Simulation summary

r2SCAN ΔSCF on r2SCAN+rVV10 geometries gives a surface Ru atom (bonded to 2 H, 6 Al and 4 Ru; 0.1 Å above the adsorbate-free surface's top heavy atom) beside intact adsorbed H2 on clean RuAl(110) (at a coverage of 1.00/nm²) (remark: its lab check passed, but had no case like this; partly dissociated, with a bond stretched by over 18%; its calibration, in a metal, may not carry over) a core-level Ru 3d5/2 binding energy (from the Fermi level, calibrated to one measured line) of 279.03 eV. r2SCAN ΔSCF on r2SCAN+rVV10 geometries gives a surface Ru atom (bonded to 9 Ru, and to W of the adsorbate; level with the adsorbate-free surface's top heavy atom; one of 2 alike) beside the adsorbed product of the step W(CO)5* → W(CO)4* + CO* (earlier: W(CO)6 dissociates at its bond to CO) on pristine Ru(0001) (at a coverage of 0.99/nm²) (remark: its lab check passed, but had no case like this; the product may have lower forms) a core-level Ru 3d5/2 binding energy (from the Fermi level, calibrated to one measured line) of 279.56 eV, a core-level Ru 3d5/2 binding-energy shift (relative to the substrate's own line) of -0.43 eV, an initial-state part of the Ru 3d5/2 shift (relative to the substrate's own line) of -0.34 eV and a final-state (screening) part of the Ru 3d5/2 shift (relative to the substrate's own line) of -0.09 eV.